Relaxed structures from a DFT study of As on Si's site at the Si core of the Frank partial of vacancy type in SiC (P63mc)

They can include metastable forms and reference structures, such as a clean host or a free molecule. Learned potentials proposed many of the starting structures, and made any amorphous part.

The defect in the dipole's cell (AsC360Si359, charge -1), relaxed in r2SCAN:
720
Lattice="15.9459 -19.0004 0.0069 16.0182 19.0004 0.1043 0 0 12.3107" pbc="T T T"
C 14.195 -6.487 0.044
Si 24.799 -8.037 0.066
C 19.48 -6.546 0.061
Si 15.981 -5.928 0.058
Si 21.236 -5.863 0.066
C 16.028 -4.059 0.086
C 21.251 -3.999 0.078
C 10.707 -3.707 0.06
Si 17.793 -3.436 0.086
Si 12.547 -3.335 0.09
C 17.866 -1.565 0.109
Si 16.128 -0.934 0.127
Si 21.341 -0.924 0.09
C 16.109 0.931 0.145
C 21.195 0.907 0.099
Si 19.492 1.553 0.123
C 8.986 2.865 0.114
C 14.289 3.411 0.141
C 19.483 3.423 0.112
Si 10.731 3.747 0.143
Si 21.245 3.979 0.089
Si 16.029 4.057 0.124
C 10.688 5.606 0.108
Si 7.118 5.747 0.064
C 21.278 5.843 0.092
C 16.009 5.931 0.105
Si 12.458 6.377 0.108
Si 17.772 6.569 0.096
C 7.128 7.654 0.063
C 12.468 8.255 0.091
C 17.769 8.462 0.083
Si 10.66 8.684 0.084
Si 15.992 9.078 0.085
C 10.663 10.565 0.069
C 12.687 -1.51 0.165
Si 10.977 -0.869 0.22
Si 14.379 1.551 0.177
C 11.038 0.919 0.277
Si 9.219 1.023 0.388
Si 6.353 0.23 1.224
C 7.997 -3.319 1.406
Si 4.456 -2.307 1.425
C 4.492 -0.358 1.354
Si 0.789 0.323 1.449
C 16.786 -16.753 1.486
C 18.62 -14.2 1.525
C 13.237 -14.036 1.518
Si 15.034 -13.488 1.524
Si 20.407 -13.518 1.549
C 15.045 -11.568 1.546
C 9.733 -11.098 1.527
Si 13.288 -10.821 1.542
C 7.945 -8.389 1.506
Si 11.514 -8.147 1.541
C 6.165 -5.676 1.48
Si 7.97 -5.226 1.464
C 2.629 -2.903 1.457
C 6.349 2.285 1.48
Si 2.665 2.877 1.478
C 20.403 -11.588 1.573
Si 18.609 -10.995 1.562
C 18.599 -9.096 1.578
C 13.267 -8.928 1.555
C 23.925 -8.747 1.603
Si 16.83 -8.456 1.574
Si 22.119 -8.304 1.593
C 16.843 -6.567 1.595
C 22.117 -6.437 1.604
C 11.519 -6.264 1.555
Si 18.61 -5.936 1.602
Si 13.339 -5.831 1.585
Si 23.866 -5.706 1.605
C 18.644 -4.064 1.622
C 13.396 -3.982 1.625
C 23.842 -3.888 1.608
Si 15.181 -3.417 1.63
Si 20.395 -3.405 1.621
Si 9.816 -3.011 1.602
Si 25.49 -2.962 1.607
C 29.111 -2.933 1.597
C 20.483 -1.545 1.637
Si 24.216 -1.084 1.604
Si 18.724 -0.935 1.649
C 30.899 -0.306 1.578
C 25.236 0.487 1.576
Si 27.165 0.536 1.589
C 27.37 2.524 1.605
Si 29.188 3.025 1.605
Si 8.036 3.308 1.628
C 22.096 3.371 1.641
Si 23.9 3.793 1.614
C 8.029 5.219 1.615
C 23.936 5.642 1.617
C 13.371 5.842 1.65
C 18.64 5.931 1.637
Si 25.759 6.001 1.622
Si 9.777 6.099 1.64
Si 15.126 6.537 1.642
Si 20.419 6.5 1.63
C 9.798 7.982 1.625
Si 7.983 8.376 1.604
C 15.123 8.423 1.627
C 20.419 8.386 1.619
Si 23.995 8.719 1.618
Si 13.329 8.944 1.627
Si 18.657 9.074 1.619
C 13.319 10.843 1.611
C 18.642 10.974 1.607
Si 11.51 11.304 1.607
Si 22.203 11.412 1.605
Si 16.859 11.632 1.607
C 11.495 13.218 1.6
C 16.842 13.554 1.594
Si 13.216 14.092 1.598
Si 18.639 14.172 1.585
Si 14.971 16.756 1.58
C 15.272 -1.553 1.667
Si 13.546 -0.914 1.7
C 13.559 0.927 1.729
C 18.666 0.929 1.668
As 22.226 1.442 1.668
Si 16.939 1.562 1.681
C 11.675 3.322 1.692
C 16.889 3.44 1.664
Si 13.407 3.991 1.678
Si 18.638 4.056 1.652
C 9.947 -1.179 1.789
Si 11.822 1.507 1.789
C 8.761 -0.07 2.037
C 7.281 -0.562 2.607
Si 7.179 -2.512 2.901
Si 3.565 0.305 2.928
C 14.047 -16.691 3.034
Si 15.875 -16.098 3.032
Si 8.847 -7.851 3.045
C 8.832 -5.951 3.021
Si 5.312 -4.95 3.012
C 5.345 -3.004 2.974
C 1.721 -0.325 2.974
C 3.588 2.237 3.007
Si 5.404 2.908 3.028
C 15.918 -14.171 3.058
Si 17.715 -13.556 3.068
Si 12.386 -13.296 3.061
C 17.72 -11.636 3.095
C 12.388 -11.38 3.077
Si 15.944 -10.968 3.09
Si 21.266 -10.884 3.121
Si 10.639 -10.57 3.069
C 15.937 -9.072 3.107
C 21.253 -8.996 3.127
C 10.601 -8.676 3.074
Si 14.179 -8.364 3.1
Si 19.474 -8.433 3.122
Si 24.799 -8.037 3.144
C 14.195 -6.486 3.122
C 19.48 -6.546 3.139
C 24.8 -6.168 3.144
Si 15.982 -5.928 3.136
Si 21.236 -5.863 3.144
Si 10.66 -5.572 3.093
Si 26.52 -5.257 3.146
C 10.707 -3.707 3.138
Si 22.991 -3.31 3.149
C 26.491 -3.33 3.144
Si 28.159 -2.326 3.136
C 23.15 -1.417 3.15
C 28.07 -0.269 3.124
Si 29.961 0.354 3.12
Si 26.55 3.324 3.149
C 5.385 4.871 3.08
Si 7.118 5.747 3.141
C 7.128 7.654 3.141
C 10.663 10.565 3.146
C 21.305 10.843 3.145
C 15.975 10.981 3.149
Si 14.174 11.555 3.148
Si 19.539 11.584 3.143
C 14.148 13.495 3.137
C 19.529 13.505 3.126
Si 15.928 14.188 3.131
C 15.905 16.116 3.118
Si 17.727 16.75 3.1
C 16.028 -4.059 3.164
C 21.251 -3.999 3.157
Si 17.793 -3.436 3.165
Si 12.547 -3.335 3.168
C 17.867 -1.565 3.188
C 12.687 -1.51 3.243
Si 16.128 -0.934 3.206
Si 21.344 -0.925 3.184
C 16.11 0.931 3.226
C 21.212 0.906 3.24
Si 24.505 1.26 3.186
Si 19.502 1.551 3.208
C 8.986 2.865 3.191
C 24.71 3.098 3.15
C 14.289 3.411 3.219
C 19.486 3.421 3.19
Si 10.731 3.747 3.22
Si 21.249 3.977 3.196
Si 16.029 4.057 3.203
C 26.608 5.252 3.16
C 10.688 5.606 3.186
C 21.28 5.842 3.168
C 16.009 5.931 3.183
Si 23.08 6.322 3.16
Si 12.458 6.377 3.185
Si 17.772 6.569 3.176
C 23.078 8.2 3.156
C 12.468 8.255 3.169
C 17.769 8.462 3.161
Si 10.66 8.685 3.162
Si 21.323 8.95 3.156
Si 15.992 9.078 3.163
Si 10.977 -0.869 3.298
Si 14.38 1.551 3.256
C 11.038 0.919 3.355
Si 9.219 1.023 3.466
Si 6.353 0.23 4.301
C 4.492 -0.358 4.431
Si 7.969 -5.226 4.542
C 7.997 -3.319 4.484
C 2.629 -2.903 4.535
Si 4.456 -2.307 4.503
Si 0.79 0.323 4.526
C 16.787 -16.752 4.564
C 18.621 -14.2 4.603
C 13.241 -14.033 4.596
Si 15.035 -13.486 4.602
Si 20.408 -13.518 4.626
C 15.046 -11.567 4.624
C 9.734 -11.096 4.605
Si 18.609 -10.995 4.64
Si 13.289 -10.82 4.62
C 13.267 -8.927 4.633
C 7.946 -8.388 4.584
Si 11.514 -8.147 4.619
C 11.519 -6.264 4.633
C 6.164 -5.676 4.558
C 6.349 2.285 4.557
Si 2.665 2.878 4.556
C 20.403 -11.588 4.651
C 18.599 -9.096 4.655
C 23.925 -8.746 4.68
Si 16.83 -8.456 4.652
Si 22.119 -8.304 4.671
C 16.843 -6.567 4.672
C 22.118 -6.437 4.681
Si 18.61 -5.936 4.68
Si 13.339 -5.831 4.663
Si 23.866 -5.706 4.683
C 18.644 -4.065 4.7
C 13.396 -3.982 4.702
C 23.843 -3.889 4.686
Si 15.181 -3.417 4.708
Si 20.395 -3.405 4.701
Si 9.816 -3.011 4.68
Si 25.491 -2.961 4.684
C 29.113 -2.933 4.674
C 15.272 -1.553 4.745
C 20.482 -1.548 4.72
Si 24.226 -1.077 4.686
Si 18.726 -0.936 4.728
C 30.901 -0.306 4.654
C 25.323 0.451 4.679
Si 27.212 0.525 4.675
C 18.673 0.927 4.748
C 27.381 2.526 4.683
Si 29.193 3.028 4.683
Si 8.036 3.308 4.705
C 22.104 3.346 4.719
C 16.891 3.439 4.742
Si 23.889 3.793 4.698
Si 18.641 4.052 4.733
C 8.029 5.219 4.692
C 23.939 5.646 4.695
C 13.37 5.842 4.727
C 18.641 5.929 4.715
Si 25.76 6.002 4.702
Si 9.777 6.099 4.717
Si 15.126 6.537 4.72
Si 20.42 6.499 4.709
C 9.798 7.983 4.702
Si 7.983 8.376 4.682
C 15.123 8.423 4.704
C 20.419 8.385 4.696
Si 23.996 8.719 4.696
Si 13.329 8.944 4.704
Si 18.658 9.073 4.697
C 13.319 10.843 4.689
C 18.643 10.974 4.685
Si 11.51 11.304 4.684
Si 22.203 11.412 4.682
Si 16.859 11.632 4.685
C 11.495 13.219 4.678
C 16.842 13.555 4.672
Si 13.217 14.092 4.675
Si 18.638 14.172 4.662
Si 14.973 16.756 4.657
Si 13.547 -0.914 4.778
C 13.559 0.927 4.807
Si 22.219 1.481 4.76
Si 16.946 1.561 4.76
C 11.676 3.322 4.77
Si 13.407 3.991 4.756
C 9.947 -1.179 4.867
Si 11.822 1.507 4.867
C 8.761 -0.07 5.115
C 7.281 -0.562 5.685
Si 7.179 -2.512 5.979
Si 3.565 0.305 6.005
C 14.051 -16.69 6.112
Si 15.877 -16.098 6.11
C 15.919 -14.171 6.136
Si 17.715 -13.555 6.146
Si 12.388 -13.294 6.138
Si 10.64 -10.569 6.146
Si 8.848 -7.851 6.123
C 8.832 -5.951 6.099
Si 5.312 -4.949 6.09
C 5.345 -3.004 6.051
C 1.722 -0.325 6.051
C 3.588 2.237 6.085
Si 5.404 2.908 6.106
C 17.72 -11.636 6.172
C 12.389 -11.379 6.155
Si 15.945 -10.968 6.168
Si 21.266 -10.884 6.198
C 15.937 -9.072 6.185
C 21.253 -8.997 6.205
C 10.602 -8.676 6.152
Si 14.179 -8.364 6.178
Si 19.474 -8.433 6.2
Si 24.799 -8.036 6.221
C 14.195 -6.486 6.2
C 19.481 -6.547 6.217
C 24.8 -6.167 6.222
Si 15.982 -5.928 6.214
Si 21.237 -5.863 6.222
Si 10.66 -5.572 6.171
Si 26.521 -5.256 6.223
C 16.028 -4.059 6.242
C 21.252 -4.001 6.235
C 10.707 -3.707 6.215
Si 17.793 -3.436 6.243
Si 12.547 -3.336 6.245
Si 22.992 -3.31 6.226
C 26.493 -3.329 6.222
Si 28.164 -2.326 6.214
C 23.154 -1.421 6.226
C 28.096 -0.27 6.207
Si 29.971 0.354 6.202
Si 24.479 1.26 6.194
C 24.72 3.102 6.225
Si 26.552 3.325 6.226
C 5.385 4.871 6.158
C 26.612 5.255 6.237
Si 7.118 5.747 6.219
C 21.28 5.839 6.246
Si 23.079 6.322 6.236
C 7.128 7.655 6.218
C 23.078 8.201 6.234
C 12.468 8.255 6.246
C 17.769 8.462 6.238
Si 10.66 8.685 6.239
Si 21.324 8.95 6.233
Si 15.993 9.078 6.24
C 10.664 10.565 6.224
C 21.304 10.844 6.223
C 15.975 10.981 6.226
Si 14.175 11.555 6.225
Si 19.539 11.584 6.221
C 14.148 13.495 6.215
C 19.528 13.505 6.204
Si 15.929 14.188 6.209
C 15.906 16.117 6.196
Si 17.728 16.75 6.178
C 17.867 -1.565 6.266
C 12.687 -1.51 6.32
Si 16.129 -0.934 6.284
Si 21.354 -0.905 6.257
C 16.113 0.93 6.303
C 21.254 0.915 6.287
Si 19.533 1.543 6.282
Si 14.382 1.55 6.333
C 8.986 2.865 6.269
C 14.29 3.411 6.297
C 19.492 3.418 6.267
Si 10.731 3.747 6.298
Si 21.259 3.967 6.259
Si 16.03 4.056 6.281
C 10.688 5.606 6.263
C 16.01 5.93 6.261
Si 12.457 6.377 6.263
Si 17.773 6.568 6.253
Si 10.977 -0.869 6.375
C 11.037 0.919 6.432
Si 9.218 1.023 6.543
Si 6.352 0.23 7.379
C 4.492 -0.358 7.509
C 16.788 -16.752 7.642
C 6.164 -5.676 7.636
Si 7.969 -5.226 7.62
C 7.997 -3.319 7.562
C 2.628 -2.903 7.613
Si 4.456 -2.307 7.581
Si 0.792 0.323 7.605
C 6.348 2.285 7.635
Si 2.665 2.878 7.634
C 18.621 -14.2 7.681
C 13.241 -14.033 7.673
Si 15.036 -13.486 7.679
Si 20.408 -13.518 7.704
C 15.046 -11.567 7.702
C 20.403 -11.588 7.729
C 9.734 -11.097 7.682
Si 18.609 -10.995 7.717
Si 13.289 -10.82 7.697
C 18.599 -9.096 7.733
C 13.267 -8.927 7.711
Si 16.83 -8.455 7.729
C 7.946 -8.388 7.662
Si 22.119 -8.304 7.749
Si 11.514 -8.146 7.697
C 11.519 -6.264 7.711
Si 13.339 -5.831 7.741
C 30.906 -0.306 7.735
C 25.312 0.457 7.721
Si 27.207 0.528 7.741
C 16.842 13.555 7.749
Si 18.638 14.172 7.74
Si 14.974 16.756 7.736
C 23.925 -8.747 7.758
C 16.844 -6.567 7.75
C 22.118 -6.438 7.759
Si 18.61 -5.935 7.758
Si 23.866 -5.705 7.761
C 18.645 -4.064 7.777
C 13.396 -3.982 7.78
C 23.843 -3.889 7.764
Si 15.181 -3.417 7.785
Si 20.397 -3.402 7.776
Si 9.816 -3.011 7.758
Si 25.491 -2.96 7.762
C 29.114 -2.934 7.753
C 15.271 -1.554 7.822
C 20.487 -1.546 7.793
Si 24.227 -1.076 7.756
Si 18.731 -0.935 7.804
C 18.681 0.928 7.822
Si 22.205 1.481 7.841
Si 16.952 1.561 7.835
C 27.381 2.525 7.76
Si 29.193 3.028 7.76
Si 8.036 3.308 7.783
C 11.675 3.322 7.848
C 22.104 3.347 7.797
C 16.892 3.439 7.819
Si 23.89 3.789 7.767
Si 13.407 3.991 7.833
Si 18.644 4.05 7.806
C 8.029 5.219 7.77
C 23.939 5.645 7.771
C 13.37 5.842 7.805
C 18.642 5.929 7.792
Si 25.759 6.001 7.777
Si 9.777 6.099 7.795
Si 15.126 6.537 7.797
Si 20.421 6.498 7.783
C 9.798 7.982 7.78
Si 7.983 8.376 7.76
C 15.123 8.423 7.782
C 20.419 8.385 7.773
Si 23.996 8.719 7.773
Si 13.329 8.944 7.782
Si 18.658 9.073 7.774
C 13.319 10.843 7.767
C 18.642 10.974 7.762
Si 11.51 11.304 7.762
Si 22.203 11.412 7.76
Si 16.859 11.632 7.762
C 11.496 13.219 7.756
Si 13.217 14.092 7.753
C 9.947 -1.179 7.944
Si 13.546 -0.915 7.855
C 13.559 0.927 7.883
Si 11.822 1.507 7.944
C 8.761 -0.07 8.193
C 7.281 -0.562 8.763
C 5.345 -3.004 9.129
Si 7.179 -2.512 9.056
C 1.722 -0.325 9.131
Si 3.565 0.305 9.084
C 14.049 -16.69 9.19
Si 15.876 -16.098 9.188
C 15.918 -14.171 9.214
Si 17.715 -13.555 9.223
Si 12.386 -13.296 9.215
C 12.388 -11.38 9.232
Si 15.945 -10.968 9.245
Si 10.639 -10.57 9.224
C 10.602 -8.676 9.23
Si 8.847 -7.851 9.2
C 8.832 -5.951 9.177
Si 10.66 -5.572 9.249
Si 5.312 -4.95 9.168
Si 24.475 1.26 9.218
C 3.588 2.237 9.163
Si 5.404 2.908 9.184
C 5.385 4.871 9.236
C 17.72 -11.636 9.25
Si 21.266 -10.884 9.276
C 15.937 -9.072 9.262
C 21.253 -8.997 9.283
Si 14.179 -8.365 9.256
Si 19.474 -8.433 9.278
Si 24.799 -8.036 9.299
C 14.195 -6.487 9.277
C 19.481 -6.547 9.294
C 24.8 -6.167 9.3
Si 15.981 -5.928 9.291
Si 21.237 -5.863 9.299
Si 26.52 -5.257 9.301
C 16.028 -4.059 9.319
C 21.252 -4.001 9.311
C 10.707 -3.707 9.293
Si 17.793 -3.436 9.319
Si 12.547 -3.335 9.323
Si 22.992 -3.31 9.303
C 26.493 -3.33 9.3
Si 28.163 -2.326 9.291
C 17.866 -1.565 9.34
C 23.153 -1.42 9.302
Si 21.353 -0.906 9.331
C 28.088 -0.27 9.28
Si 29.968 0.354 9.278
C 8.986 2.865 9.347
C 24.714 3.099 9.301
Si 26.549 3.322 9.302
C 19.49 3.419 9.345
Si 21.257 3.97 9.332
C 26.61 5.252 9.314
C 10.688 5.606 9.341
Si 7.118 5.747 9.297
C 21.28 5.841 9.323
C 16.009 5.931 9.338
Si 23.079 6.322 9.31
Si 12.458 6.377 9.341
Si 17.773 6.568 9.329
C 7.128 7.655 9.296
C 23.078 8.201 9.311
C 12.468 8.255 9.324
C 17.769 8.462 9.316
Si 10.66 8.685 9.317
Si 21.324 8.95 9.31
Si 15.993 9.078 9.318
C 10.664 10.565 9.302
C 21.304 10.843 9.3
C 15.975 10.981 9.304
Si 14.175 11.555 9.303
Si 19.539 11.584 9.298
C 14.148 13.495 9.293
C 19.529 13.505 9.282
Si 15.929 14.188 9.287
C 15.905 16.116 9.275
Si 17.728 16.75 9.256
C 12.687 -1.51 9.398
Si 16.128 -0.934 9.359
C 16.111 0.93 9.376
C 21.248 0.915 9.372
Si 19.528 1.544 9.362
Si 14.38 1.551 9.409
C 14.289 3.411 9.374
Si 10.731 3.747 9.376
Si 16.03 4.056 9.356
Si 10.977 -0.869 9.453
C 11.037 0.919 9.509
Si 9.218 1.023 9.621
Si 6.353 0.23 10.457
C 7.997 -3.319 10.639
C 4.492 -0.358 10.587
C 16.786 -16.753 10.72
C 7.945 -8.389 10.739
C 6.164 -5.676 10.713
Si 7.969 -5.226 10.698
C 2.629 -2.903 10.691
Si 4.456 -2.307 10.659
Si 0.789 0.323 10.683
C 6.349 2.285 10.713
Si 2.665 2.877 10.712
C 18.62 -14.2 10.758
C 13.239 -14.035 10.751
Si 15.034 -13.487 10.757
Si 20.407 -13.518 10.782
C 15.045 -11.568 10.78
C 20.403 -11.588 10.807
C 9.733 -11.098 10.76
Si 18.609 -10.995 10.795
Si 13.288 -10.821 10.775
C 18.599 -9.096 10.811
C 13.267 -8.928 10.789
C 23.925 -8.747 10.836
Si 16.83 -8.456 10.807
Si 22.119 -8.304 10.826
Si 11.514 -8.147 10.774
C 16.843 -6.567 10.828
C 22.117 -6.438 10.837
C 11.519 -6.264 10.788
Si 18.61 -5.936 10.835
Si 13.339 -5.831 10.818
Si 23.866 -5.706 10.838
C 23.842 -3.889 10.842
Si 9.816 -3.011 10.835
Si 25.491 -2.963 10.84
C 29.112 -2.933 10.831
Si 24.223 -1.081 10.83
C 30.899 -0.306 10.814
C 25.295 0.458 10.778
Si 27.197 0.525 10.812
C 27.376 2.523 10.837
Si 29.191 3.026 10.837
Si 23.885 3.79 10.84
C 8.029 5.219 10.848
C 23.937 5.644 10.847
Si 7.983 8.376 10.837
C 13.319 10.843 10.845
C 18.642 10.974 10.84
Si 11.51 11.304 10.84
Si 22.203 11.412 10.837
Si 16.859 11.632 10.84
C 11.495 13.218 10.833
C 16.842 13.555 10.827
Si 13.217 14.092 10.831
Si 18.639 14.172 10.818
Si 14.972 16.756 10.814
C 18.643 -4.065 10.854
C 13.396 -3.982 10.857
Si 15.181 -3.417 10.863
Si 20.395 -3.406 10.851
C 15.272 -1.553 10.899
C 20.48 -1.549 10.865
Si 13.546 -0.914 10.933
Si 18.724 -0.936 10.879
C 18.666 0.927 10.895
Si 22.188 1.489 10.916
Si 16.941 1.561 10.909
Si 8.036 3.308 10.861
C 11.675 3.322 10.925
C 16.889 3.439 10.896
C 22.097 3.351 10.874
Si 13.407 3.991 10.91
Si 18.639 4.053 10.88
C 13.371 5.842 10.883
C 18.641 5.93 10.869
Si 25.758 6 10.853
Si 9.777 6.099 10.873
Si 15.126 6.537 10.875
Si 20.419 6.5 10.859
C 9.798 7.982 10.858
C 15.123 8.423 10.86
C 20.419 8.386 10.851
Si 23.996 8.719 10.85
Si 13.329 8.944 10.86
Si 18.657 9.074 10.852
C 9.947 -1.179 11.022
C 13.559 0.927 10.96
Si 11.822 1.507 11.022
C 8.761 -0.07 11.271
C 7.281 -0.562 11.84
Si 7.179 -2.512 12.134
Si 5.312 -4.95 12.245
C 5.345 -3.005 12.207
C 1.721 -0.325 12.208
Si 3.565 0.305 12.161
C 3.588 2.237 12.241
C 14.045 -16.691 12.268
Si 15.874 -16.099 12.265
C 15.917 -14.172 12.291
Si 17.714 -13.556 12.301
Si 12.385 -13.298 12.293
C 17.719 -11.636 12.328
C 12.387 -11.382 12.31
Si 15.944 -10.968 12.323
Si 10.638 -10.57 12.301
C 15.937 -9.073 12.34
C 10.601 -8.677 12.307
Si 14.179 -8.365 12.333
Si 8.847 -7.852 12.278
C 8.832 -5.951 12.254
Si 10.66 -5.572 12.326
Si 24.478 1.263 12.275
Si 5.404 2.908 12.262
C 5.385 4.871 12.313
Si 17.727 16.75 12.333
Si 21.266 -10.884 12.354
C 21.253 -8.996 12.36
Si 19.474 -8.433 12.355
C 24.8 -6.168 12.377
Si 26.52 -5.258 12.379
Si 22.991 -3.31 12.38
C 26.49 -3.331 12.378
Si 28.157 -2.326 12.37
C 23.147 -1.415 12.379
C 28.063 -0.27 12.362
Si 29.959 0.354 12.358
C 24.704 3.096 12.375
Si 26.546 3.321 12.379
C 26.606 5.249 12.391
Si 23.08 6.321 12.388
C 23.078 8.199 12.389
Si 21.323 8.95 12.388
C 21.305 10.843 12.378
C 15.975 10.981 12.382
Si 14.174 11.555 12.381
Si 19.539 11.584 12.376
C 14.148 13.495 12.371
C 19.529 13.505 12.359
Si 15.928 14.188 12.365
C 15.905 16.116 12.352
